First-principles data

r2SCAN gives Nb14TaTi (Cmmm, No. 65) an interband ε2 at 3 eV of 18 and an interband ε2 at 5 eV of 20.
r2SCAN gives LaCu6Ge2 (P4/mmm) an interband ε2 at 0.5 eV of 72, an interband ε2 at 0.75 eV of 43, an interband ε2 at 1 eV of 27, an interband ε2 at 1.25 eV of 23, an interband ε2 at 1.5 eV of 20 and an interband ε2 at 2 eV of 17.